Ag3In (space group P-3m1) was studied in DFT (LDA) (remark: doubtful), where its mean density of states in a window of roughly ±0.2 eV centred on EF equals 0.271 states/eV per atom and its average electron speed at the Fermi level equals 11.67 10⁵ m/s.
A 2D slab of lanthanum diiodide (in-plane εxx = εyy = +1.6%) was studied in PBE+D3, where its mean density of states in a window of roughly ±0.2 eV centred on EF equals 0.438 states/eV per atom, its strain energy Es equals 5.197 meV atom⁻¹ and its avg. in-plane σ2D (tension > 0) equals 1.003 N/m.
GeSiCSn (space group No. 160) was studied in SCAN, where its mean density of states in a window of roughly ±0.2 eV centred on EF equals 0.352 states/eV per atom and its average electron speed at the Fermi level equals 8.511 10⁵ m/s.
Within DFT-PBE, CuNiAuZn (space group No. 216) (in the PdNiAuZn lattice) is found to have a mean density of states in a window of roughly ±0.2 eV centred on EF of 0.468 states/eV per atom, an average electron speed at the Fermi level of 7.228 10⁵ m/s and a maximum atom-resolved spin moment of 0.000 μB.
Within DFT-PBEsol, W₅Mo₂ (space group No. 69) is found to have a mean density of states in a window of roughly ±0.2 eV centred on EF of 0.530 states/eV per atom.
Within DFT-r2SCAN, Li₂Au (space group No. 140) is found to have a mean density of states in a window of roughly ±0.2 eV centred on EF of 0.278 states/eV per atom.
InAuS (space group Cmme) was studied in DFT-PBE, where its mean density of states in a window of roughly ±0.2 eV centred on EF equals 0.164 states/eV per atom.
Fe4CoNi (space group Pm) (+6.75% shear strain between [100] and [010]) was studied in DFT-PBE, where its mean density of states in a window of roughly ±0.2 eV centred on EF equals 0.906 states/eV per atom, its spin polarization P close to the Fermi level equals -39.48 % and its maximum atom-resolved spin moment equals 2.542 μB.
Within SCAN, rutile chromium dioxide is found to have a mean density of states in a window of roughly ±0.2 eV centred on EF of 0.160 states/eV per atom, a spin polarization P close to the Fermi level of 100 % and a maximum atom-resolved spin moment of 2.227 μB.
Ti₄CN₃ (space group No. 65) ((100) in-plane biaxial strain of +0.5%) was studied in DFT-PBE, where its mean density of states in a window of roughly ±0.2 eV centred on EF equals 0.377 states/eV per atom, its strain energy Es equals 0.834 meV atom⁻¹ and its direction-averaged in-plane stress σip (positive for tension) equals 2.849 GPa.
Within r²SCAN+rVV10, α-tantalum is found to have a mean density of states in a window of roughly ±0.2 eV centred on EF of 1.246 states/eV per atom, an average electron speed at the Fermi level of 6.221 10⁵ m/s, an arithmetic mean of the Voigt and Reuss shear moduli of 69.16 GPa, an E_VRH of 186.6 GPa, a stiffness matrix element C11 of 280.5 GPa and a stiffness matrix element C12 of 168.1 GPa. In the lab, it shows a shear modulus of 68.9 GPa, a Young's modulus of 189 GPa (bcc), a C11 of 260.23 GPa (cubic, single crystal, 298 K) and a C12 of 158 GPa (bcc, single crystal).
Within rVV10, SnCd₃Se₂Te₂ (space group No. 6) is found to have a mean density of states in a window of roughly ±0.2 eV centred on EF of 0.271 states/eV per atom.
Within DFT-PBEsol, Mg₂Sn₂As₃ (space group No. 160) ((101̄0) in-plane biaxial strain of -1%) is found to have a mean density of states in a window of roughly ±0.2 eV centred on EF of 0.314 states/eV per atom.
A 2D slab of ReMoTe₄ was studied in optB88-vdW, where its mean density of states in a window of roughly ±0.2 eV centred on EF equals 0.355 states/eV per atom.
Within GFN1-xTB (tight binding), corundum-type titanium(III) oxide (+1.5% uniaxial deformation along [0001], cell otherwise fixed) is found to have a mean density of states in a window of roughly ±0.2 eV centred on EF of 1.865 states/eV per atom, a strain energy Es of 1.818 meV atom⁻¹ and a uniaxial normal stress (compression negative) of 2.808 GPa.
Within DFT (LDA), TaVN₂ (space group No. 187) ((0001) in-plane biaxial strain of +2%) is found to have a mean density of states in a window of roughly ±0.2 eV centred on EF of 0.149 states/eV per atom.